DFT results

Within r²SCAN0, Eu3Fe5O12 garnet is found to have a bulk modulus of 171 GPa. Experiment gives it a bulk modulus of 155 GPa (garnet, single crystal, 298 K, from single-crystal stiffnesses).
Within optB88-vdW, RTP (rubidium titanyl phosphate) is found to have a formation energy from the elements of -2.8 eV per atom.